Calculated properties

According to r²SCAN+rVV10, tetrakis(dimethylamido)hafnium adsorbed on a full inhibitor layer of hexafluoroacetylacetone (enol) (bound by Hhfac → C5HO2F6* + ½ H2; 2.0 per nm²) on bare W(110) (1.48 nm² cell) has a nearest-neighbour distance from the molecule's H to surface W of 2.30 Å, a height of the precursor Hf atom above the topmost heavy atom of the undisturbed layer of 1.7 Å and a net Bader charge of the adsorbed molecule of 0.27 e.